Formula & System & Functional & Remark & Result \\
\hline
free pair of neutral germanium and barium atoms & lowest electronic state found, head-on collision, by centre-of-mass energy & scalar-relativistic PBE0 & not checked against measurements & distance of closest approach at 1000 eV 0.667 Å; distance of closest approach at 3000 eV 0.4713 Å \\
free pair of neutral cobalt and strontium atoms & lowest electronic state found, head-on collision, by centre-of-mass energy & scalar-relativistic MP2 & not checked against measurements & distance of closest approach at 100 eV 1.000 Å; distance of closest approach at 300 eV 0.798 Å; distance of closest approach at 1000 eV 0.588 Å; distance of closest approach at 3000 eV 0.4077 Å \\
an isolated pair of neutral Br and Rh atoms & lowest electronic state found, head-on collision, by centre-of-mass energy & scalar-relativistic Hartree-Fock & not checked against measurements & distance of closest approach at 1 eV 1.940 Å; distance of closest approach at 3 eV 1.835 Å; distance of closest approach at 10 eV 1.631 Å; distance of closest approach at 30 eV 1.396 Å; distance of closest approach at 100 eV 1.130 Å; distance of closest approach at 300 eV 0.896 Å \\
free pair of neutral copper and silver atoms & lowest electronic state found, head-on collision, by centre-of-mass energy & scalar-relativistic LDA & not checked against measurements & distance of closest approach at 1 eV 1.770 Å; distance of closest approach at 3 eV 1.689 Å; distance of closest approach at 10 eV 1.530 Å; distance of closest approach at 30 eV 1.328 Å; distance of closest approach at 100 eV 1.076 Å; distance of closest approach at 300 eV 0.839 Å \\
free pair of neutral selenium and iridium atoms & lowest electronic state found, head-on collision, by centre-of-mass energy & scalar-relativistic r²SCAN & not checked against measurements; lacks spin-orbit coupling, which matters here & distance of closest approach at 1 eV 1.729 Å; distance of closest approach at 3 eV 1.675 Å; distance of closest approach at 10 eV 1.554 Å; distance of closest approach at 30 eV 1.383 Å; distance of closest approach at 100 eV 1.149 Å \\
an isolated pair of neutral Pd and Tl atoms & lowest electronic state found, head-on collision, by centre-of-mass energy & scalar-relativistic r²SCAN & not checked against measurements; lacks spin-orbit coupling, which matters here & distance of closest approach at 1 eV 1.993 Å; distance of closest approach at 3 eV 1.908 Å; distance of closest approach at 10 eV 1.741 Å; distance of closest approach at 30 eV 1.532 Å; distance of closest approach at 100 eV 1.262 Å; distance of closest approach at 300 eV 1.006 Å \\
free pair of neutral manganese and gallium atoms & lowest electronic state found, head-on collision, by centre-of-mass energy & scalar-relativistic CCSD(T) & not checked against measurements & distance of closest approach at 1 eV 2.059 Å; distance of closest approach at 3 eV 1.808 Å; distance of closest approach at 10 eV 1.523 Å; distance of closest approach at 100 eV 0.991 Å; distance of closest approach at 300 eV 0.755 Å; distance of closest approach at 1000 eV 0.532 Å \\
free pair of neutral hydrogen and manganese atoms & lowest electronic state found, head-on collision, by centre-of-mass energy & scalar-relativistic MP2 & not checked against measurements & distance of closest approach at 10 eV 0.836 Å; distance of closest approach at 30 eV 0.632 Å; distance of closest approach at 100 eV 0.4318 Å; distance of closest approach at 300 eV 0.2828 Å; distance of closest approach at 1000 eV 0.1502 Å; distance of closest approach at 3000 eV 0.0733 Å \\
free pair of neutral fluorine and tellurium atoms & lowest electronic state found, head-on collision, by centre-of-mass energy & scalar-relativistic PBE0 & not checked against measurements & distance of closest approach at 1000 eV 0.4869 Å; distance of closest approach at 3000 eV 0.3193 Å \\
free pair of neutral helium and krypton atoms & lowest electronic state found, head-on collision, by centre-of-mass energy & scalar-relativistic MP2 & the same calculation in r2SCAN missed its lab check on noble gases' repulsion below 80 eV; less sure, as one determinant describes the pair poorly & distance of closest approach at 30 eV 0.949 Å \\
free pair of neutral nickel and barium atoms & lowest electronic state found, head-on collision, by centre-of-mass energy & scalar-relativistic ωB97M-V & not checked against measurements & distance of closest approach at 1000 eV 0.635 Å; distance of closest approach at 3000 eV 0.4556 Å \\
free pair of neutral manganese and xenon atoms & lowest electronic state found, head-on collision, by centre-of-mass energy & scalar-relativistic ωB97M-V & not checked against measurements & distance of closest approach at 1000 eV 0.621 Å; distance of closest approach at 3000 eV 0.444 Å \\
free pair of neutral boron and titanium atoms & lowest electronic state found, head-on collision, by centre-of-mass energy & scalar-relativistic r²SCAN & not checked against measurements; r2SCAN's free Ti atom has a configuration that isn't the lowest in CCSD(T) & distance of closest approach at 1 eV 1.374 Å; distance of closest approach at 3 eV 1.278 Å; distance of closest approach at 10 eV 1.103 Å; distance of closest approach at 30 eV 0.912 Å; distance of closest approach at 100 eV 0.699 Å \\
free pair of neutral magnesium and zirconium atoms & lowest electronic state found, head-on collision, by centre-of-mass energy & scalar-relativistic CCSD(T) & not checked against measurements & distance of closest approach at 3000 eV 0.3253 Å \\
free pair of neutral zinc and xenon atoms & lowest electronic state found, head-on collision, by centre-of-mass energy & scalar-relativistic MP2 & not checked against measurements & distance of closest approach at 1000 eV 0.650 Å; distance of closest approach at 3000 eV 0.4619 Å \\
free pair of neutral copper and tungsten atoms & lowest electronic state found, head-on collision, by centre-of-mass energy & scalar-relativistic Hartree-Fock & not checked against measurements & distance of closest approach at 300 eV 0.861 Å; distance of closest approach at 1000 eV 0.650 Å; distance of closest approach at 3000 eV 0.4757 Å \\
an isolated pair of neutral He and Os atoms & lowest electronic state found, head-on collision, by centre-of-mass energy & scalar-relativistic MP2 & not checked against measurements; lacks spin-orbit coupling, which matters here & distance of closest approach at 1 eV 1.888 Å; distance of closest approach at 3 eV 1.390 Å; distance of closest approach at 10 eV 1.107 Å; distance of closest approach at 30 eV 0.893 Å; distance of closest approach at 100 eV 0.661 Å \\
free pair of neutral krypton and rhodium atoms & lowest electronic state found, head-on collision, by centre-of-mass energy & scalar-relativistic LDA & not checked against measurements & distance of closest approach at 1000 eV 0.651 Å; distance of closest approach at 3000 eV 0.4653 Å \\
an isolated pair of neutral Ti and Zr atoms & lowest electronic state found, head-on collision, by centre-of-mass energy & scalar-relativistic PBE0 & not checked against measurements & distance of closest approach at 1000 eV 0.573 Å; distance of closest approach at 3000 eV 0.3937 Å \\
free pair of neutral potassium and strontium atoms & lowest electronic state found, head-on collision, by centre-of-mass energy & scalar-relativistic MP2 & not checked against measurements & distance of closest approach at 1000 eV 0.550 Å \\
free pair of neutral fluorine and iron atoms & lowest electronic state found, head-on collision, by centre-of-mass energy & scalar-relativistic MP2 & not checked against measurements & distance of closest approach at 1000 eV 0.3916 Å; distance of closest approach at 3000 eV 0.2454 Å \\
free pair of neutral silver and indium atoms & lowest electronic state found, head-on collision, by centre-of-mass energy & scalar-relativistic ωB97M-V & not checked against measurements & distance of closest approach at 1 eV 2.055 Å; distance of closest approach at 3 eV 1.939 Å; distance of closest approach at 10 eV 1.736 Å; distance of closest approach at 30 eV 1.504 Å; distance of closest approach at 100 eV 1.229 Å; distance of closest approach at 300 eV 0.968 Å \\
free pair of neutral rhodium and iridium atoms & lowest electronic state found, head-on collision, by centre-of-mass energy & scalar-relativistic r²SCAN & not checked against measurements; lacks spin-orbit coupling, which matters here & distance of closest approach at 1 eV 1.772 Å; distance of closest approach at 3 eV 1.712 Å; distance of closest approach at 10 eV 1.582 Å; distance of closest approach at 30 eV 1.407 Å; distance of closest approach at 100 eV 1.177 Å \\
an isolated pair of neutral Se and I atoms & lowest electronic state found, head-on collision, by centre-of-mass energy & scalar-relativistic r²SCAN & not checked against measurements & distance of closest approach at 1 eV 1.963 Å; distance of closest approach at 3 eV 1.880 Å; distance of closest approach at 10 eV 1.709 Å; distance of closest approach at 30 eV 1.485 Å; distance of closest approach at 100 eV 1.189 Å; distance of closest approach at 300 eV 0.925 Å \\
an isolated pair of neutral In and Sn atoms & lowest electronic state found, head-on collision, by centre-of-mass energy & scalar-relativistic CCSD(T) & not checked against measurements & distance of closest approach at 1 eV 2.128 Å; distance of closest approach at 3 eV 1.991 Å; distance of closest approach at 10 eV 1.762 Å; distance of closest approach at 30 eV 1.513 Å; distance of closest approach at 100 eV 1.236 Å \\
free pair of neutral nitrogen and cadmium atoms & lowest electronic state found, head-on collision, by centre-of-mass energy & scalar-relativistic r²SCAN & not checked against measurements & distance of closest approach at 1 eV 1.784 Å; distance of closest approach at 3 eV 1.589 Å; distance of closest approach at 10 eV 1.353 Å; distance of closest approach at 30 eV 1.117 Å; distance of closest approach at 100 eV 0.856 Å; distance of closest approach at 300 eV 0.644 Å \\
an isolated pair of neutral Ca and Ge atoms & lowest electronic state found, head-on collision, by centre-of-mass energy & scalar-relativistic LDA & not checked against measurements & distance of closest approach at 1000 eV 0.525 Å; distance of closest approach at 3000 eV 0.3568 Å \\
free pair of neutral gold and mercury atoms & lowest electronic state found, head-on collision, by centre-of-mass energy & scalar-relativistic LDA & not checked against measurements & distance of closest approach at 1000 eV 0.797 Å; distance of closest approach at 3000 eV 0.599 Å \\
free pair of neutral oxygen and nickel atoms & lowest electronic state found, head-on collision, by centre-of-mass energy & scalar-relativistic r²SCAN & not checked against measurements & distance of closest approach at 1 eV 1.236 Å; distance of closest approach at 3 eV 1.194 Å; distance of closest approach at 10 eV 1.095 Å; distance of closest approach at 30 eV 0.945 Å; distance of closest approach at 100 eV 0.734 Å; distance of closest approach at 300 eV 0.552 Å \\
free pair of neutral hydrogen and cobalt atoms & lowest electronic state found, head-on collision, by centre-of-mass energy & scalar-relativistic MP2 & not checked against measurements & distance of closest approach at 3000 eV 0.0766 Å \\
free pair of neutral oxygen and lanthanum atoms & lowest electronic state found, head-on collision, by centre-of-mass energy & scalar-relativistic LDA & not checked against measurements & distance of closest approach at 1000 eV 0.4741 Å \\
free pair of neutral boron and iridium atoms & lowest electronic state found, head-on collision, by centre-of-mass energy & scalar-relativistic ωB97M-V & not checked against measurements & distance of closest approach at 1000 eV 0.4207 Å; distance of closest approach at 3000 eV 0.2755 Å \\